Computed values

rev-vdW-DF2 predicts that the reaction [CH3][N]1[Si]2[N]([CH3])[C]12[CH3]* → cyclo[C(CH3)N(CH3)SiN(CH3)]* on Ru(10-11) (remark: the barrier may be far too high, as the path may not begin at the reactant's lowest pose; further bonds break past the saddle) has a Si-C separation at the saddle point for the dissociating bond of 2.52 angstrom, a magnitude of the imaginary frequency at the transition state in the rigid-slab approximation of 142 cm^-1, a net Bader charge of the adsorbate at the transition state of 0.11 e and a zero-point energy correction to the forward activation energy of -0.03 eV.
rev-vdW-DF2 predicts that the reaction cyclo[CH(Si)CHCHCHCH]* → (Cp)* + Si* on Si-terminated hexagonal MoSi2(10-11) has a Si-C separation at the saddle point for the dissociating bond of 2.42 angstrom, a magnitude of the imaginary frequency at the transition state in the rigid-slab approximation of 116 cm^-1, a net Bader charge of the adsorbate at the transition state of -0.18 e and a zero-point energy correction to the forward activation energy of -0.03 eV.